* pristine monoclinic HfO<sub>2</sub>(-111), C atom (bonded to 3 H and N; C-N 1.45 Å; one of 7 alike) of intact adsorbed Hf(NMe2)4, coverage = 0.76/nm2: PBEsol ΔSCF on r2SCAN+rVV10 geometries (remark: not checked against measurements) core-level C 1s binding-energy shift (relative to C bonded to 3 H and N in gaseous Hf(NMe2)4) -0.35 eV
* amorphous SiO<sub>2</sub> with a surface OH density of 4.1 nm⁻², C atom (in C8H11O2Si; bonded to 2 C and Si) of the adsorbed product of the step O-H* + SiPh(OMe)3 → O-SiPh(OMe)2* + MeOH, coverage = 0.69/nm2: PBEsol ΔSCF on r2SCAN+rVV10 geometries (remark: not checked against measurements; one small patch, and a learned potential made the glass; the surface is metastable, as it has a lower form; the product may have lower forms) core-level C 1s binding-energy shift (relative to C bonded to 2 C and Si in gaseous SiPh(OMe)3) -0.10 eV
* Mo(110) with one threefold-site O atom per two top-layer Mo atoms (2×1 periodicity), C atom (in C2H5O; bonded to 3 H and C) of reacted SiMe3(OEt) (split into C3H9Si (on O) and C2H5O (on Mo)), coverage = 0.89/nm2: PBEsol ΔSCF on r2SCAN+rVV10 geometries (remark: not checked against measurements; other products may be lower) core-level C 1s binding-energy shift (relative to C bonded to 3 H and C in gaseous SiMe3(OEt), after adding the adsorbate-free surface's work function) -0.42 eV
* clean α-Al<sub>2</sub>O<sub>3</sub>(0001) surface, C atom (bonded to 3 H and N; one of 8 alike) of intact adsorbed Zr(NMe2)4, coverage = 0.73/nm2: PBEsol ΔSCF on r2SCAN+rVV10 geometries (remark: not checked against measurements) core-level C 1s binding-energy shift (relative to C bonded to 3 H and N in gaseous Zr(NMe2)4) -0.14 eV
* bare Si(100), with buckled dimers (p(2×2)), C atom (bonded to H and 2 C; one of 3 alike) of intact adsorbed pyridine, coverage 0.85 per nm²: PBEsol ΔSCF on r2SCAN+rVV10 geometries (remark: not checked against measurements; less sure, as electrons probably drifted into a level that the hole pulls down) core-level C 1s binding-energy shift (relative to C bonded to H and 2 C in gaseous pyridine, 1.39 and 1.39 Å from its heavy neighbours) -0.38 eV
* Ru(0001) (clean surface), C atom (in C10H24N3W; bonded to 3 H and C; one of 6 alike) of reacted W(NtBu)2(NMe2)2 (split into C10H24N3W (on Ru) and C2H6N (on Ru)), coverage = 0.63/nm2: PBEsol ΔSCF on r2SCAN+rVV10 geometries (remark: not checked against measurements; other products may be lower; a charge-transfer final state, so the main line may lie higher) core-level C 1s binding-energy shift (relative to C bonded to 3 H and C in gaseous W(NtBu)2(NMe2)2, after adding the adsorbate-free surface's work function) 0.30 eV
* amorphous Si3N4 with 4.3 NH2 and 4.3 NH per nm², C atom (bonded to 3 H and N; C-N 1.48 Å; one of 7 alike) of intact adsorbed Hf(NMe2)4, coverage 0.86 per nm²: PBEsol ΔSCF on r2SCAN+rVV10 geometries (remark: not checked against measurements; one small patch, and a learned potential made the glass; the surface is metastable, as it has a lower form; a bond of the surface opens) core-level C 1s binding-energy shift (relative to C bonded to 3 H and N in gaseous Hf(NMe2)4) -1.21 eV
* bare Rh(111), C atom (bonded to H, C and S, and to Rh of the surface; one of 2 alike) of intact adsorbed thiophene, coverage 1.01 per nm²: PBEsol ΔSCF on r2SCAN+rVV10 geometries (remark: not checked against measurements; at best metastable, as a reacted form is lower) core-level C 1s binding-energy shift (relative to C bonded to H, C and S in gaseous thiophene, after adding the adsorbate-free surface's work function) -0.82 eV